InGaZnO4 in a low-density amorphous state at 5.24 g/cm³, O atom (bonded to 1 In and 2 Ga; 3.71 Å from the defect) at interstitial H (charge +1; as a hydroxyl; nearest metals Zn at 2.5 Å, In at 2.7 Å, Ga at 3.2 Å, Ga at 3.4 Å and Zn at 3.5 Å) by r²SCAN (remark: such values missed their lab check; a learned potential made the glass) → quadrupole coupling C_Q of ¹⁷O 4.68 MHz, field-gradient asymmetry η 0.35
amorphous oxide with a metal composition of In:Ga:Zn = 2:1:1, O atom (bonded to 2 In, 1 Ga and 1 Zn; to 2 In and 1 Ga without the defect; 3.19 Å from the defect) at interstitial H (charge -1; as a hydroxyl; nearest metals In at 2.4 Å, In at 2.6 Å, Zn at 2.6 Å, In at 2.6 Å and In at 3.3 Å) by r²SCAN (remark: such values missed their lab check; a learned potential made the glass; it may ionize in a larger cell; metals trap two of the electrons, and in HSE06 such forms are almost never as stable as charge +1) → quadrupole coupling C_Q of ¹⁷O 3.51 MHz, field-gradient asymmetry η 0.62